gas-phase reaction GaMe3 + H2S → GaMe2(SH) + CH4; ωB97M(2)//PBE0-D3(BJ) (remark: not checked against measurements); enthalpy of reaction at 298 K -115.6 kJ/mol